First-principles data

r²SCAN predicts that the (110) La$_3$NPBi surface (P2$_1$/m) (7.7 Å film) has an electron affinity of 2.8 eV.
r2SCAN+SOC gives Pd$_6$ZrLa (P4/mmm) a density of states within about 0.4 eV of the Fermi level of 0.186 states/eV per atom.
GGA-PBEsol gives GaY$_2$La$_3$Se$_4$ (Cm) a mean distance from La to its 6 nearest neighbours of 2.994 Å and a mean distance from Y to its 6 nearest neighbours of 2.930 Å.
r²SCAN gives a neutral missing N atom (site 1 of 3) in MoNb$_5$C$_3$N$_3$ (P3m1) (48-atom cell) a mean outward shift of the defect site's first shell of neighbours of 0.002 Å and a largest shift of a host atom of 0.050 Å.
HSEsol gives a 2D slab of CrTa$_2$S$_6$ (C2/m) (1 layer) (remark: doubtful: this k-mesh is coarse for a metal) a work function of 5.3 eV.
r²SCAN gives ordered Hf$_{0.75}$Zr$_{0.25}$SeH$_2$ (R3m) a formation energy of -0.9 eV/atom.
rMS-RPBEl predicts that Cu$_5$Co$_3$ (Fmmm) has a density of states within about 0.4 eV of the Fermi level of 0.619 states/eV per atom, a spin polarisation near the Fermi level of -51.50 % and a largest spin moment on one atom of 1.823 μB.
TM predicts that Al$_2$Mo$_2$Ti (P4/mbm) has a density of states within about 0.2 eV of the Fermi level of 0.359 states/eV per atom.
BEEF-vdW gives a slab cut parallel to the (10$\bar{1}$1) plane of Mo$_2$O$_3$ (about 10 Å thick, with S for the outermost O) a work function of 5.8 eV.
HSE12 predicts that the (110) YK$_2$O$_6$I surface (Fm$\bar{3}$m) (8.7 Å film) has an electron affinity of 3.1 eV.
MS-B86bl gives a 2D slab of NbSeTe (R3m) (1 layer) (remark: doubtful: it includes the strain energy of another functional's geometry) a formation energy of -0.6 eV/atom.
mBEEF gives the (110) RhSrKH$_6$ surface (F$\bar{4}$3m) (8.1 Å film) an ionization potential of 5.4 eV.
TASK gives HfSn2SiO8 (Immm) a hole mass (harmonic mean over directions) of 1.411 m_e.
HSE12s+SOC gives the (10-10) surface of Rb2LiRhBr6 (P-3m1) (18.9 Å film) a calculated smallest direct gap of 3.290 eV.
r²SCAN predicts that the (0001) ZnLi$_2$Si surface (P6$_3$/mmc) (16.3 Å film) has a density of states within about 0.2 eV of the Fermi level of 0.083 states/eV per atom.
PET-MAD-S 1.6 (machine-learned potential) gives the (11$\bar{2}$0) NaBC surface (P6$_3$/mmc) (4.2 Å film) a surface energy of 1.8 J/m2.
rVV10 gives a 2D slab of ordered MoS$_{0.5}$Se$_{0.5}$Te (Cm) (1 layer) (remark: doubtful) a hole mass (harmonic mean over directions) of 1.375 m_e.
r²SCAN gives Pt$_2$B (Fddd) a lattice constant a of 6.668 Å, a lattice constant b of 8.786 Å and a lattice constant c of 10.76 Å.
r²SCAN predicts that a substitutional N impurity at the C site in Cr$_{23}$C$_6$ (Fm$\bar{3}$m) (1 in 6) has a substitution energy of -0.2 eV.
GGA-PBEsol gives a neutral interstitial B atom in Ag$_2$Au$_9$Sr$_3$ (C2/m) (28-atom cell) a largest shift of a host atom of 0.449 Å.
HISS predicts that the (100) CuLa$_3$ surface (Imm2) (3.6 Å film) has a calculated band gap of 0.0 eV.
GGA-PBEsol gives In substituting for Cu in L12 AuCu3 (Pm-3m) (1 in 24) a density of states within about 0.4 eV of the Fermi level of 0.306 states/eV per atom.
HSE predicts that the (11$\bar{2}$0) Ca$_2$NCl surface (P6$_3$/mmc) (7.2 Å film) has a calculated band gap of 2.1 eV.
r²SCAN predicts that a substitutional Mo impurity at the Nb site (next to 12 Nb, 1 Pd and 1 W) in PdWNb$_6$ (I4/mmm) (1 in 24) has a substitution energy of -0.1 eV.
PBEsol+U gives a substitutional Ga impurity at the Sn site in SnCu$_2$MgTe$_4$ (I$\bar{4}$2m) (1 in 4) a calculated widest gap near the Fermi level of 0.366 eV and a calculated gap between filled and empty levels of 0.000 eV.
mBEEF gives the (010) Pt$_2$MoSiGe$_2$ surface (Pmc2$_1$) (9.3 Å film) (remark: doubtful: it includes the strain energy of another functional's geometry) a surface energy of 2.4 J/m2.
r²SCAN gives a 2D slab of BiTi (P4/nmm) (3 layers) a calculated band gap of 0.0 eV.
r²SCAN predicts that a neutral Nb vacancy in TiNbRu2 (P4/mmm) (32-atom cell, from the pure elements) has a formation energy of 1.3 eV.
HSE06+D3(BJ) gives ordered InAl$_{0.5}$Ga$_{0.5}$O$_3$ (Cm) a calculated band gap of 3.6 eV.
GGA-PBEsol predicts that a neutral missing Rh atom (site 5 of 5) in AlCuRh$_{14}$ (P4/mmm) (32-atom cell, from the pure elements) has a formation energy of 2.0 eV.
rev-vdW-DF2 predicts that Zr$_3$O$_2$Se$_3$Te (Cm) has a volume of 24 Å³/atom.
MS-PBEl gives a neutral O vacancy (site 4 of 4) in Hf3GeO8 (P2/m) (24-atom cell, from the pure elements) (remark: doubtful: it includes the strain energy of another functional's geometry) a formation energy of 6.9 eV.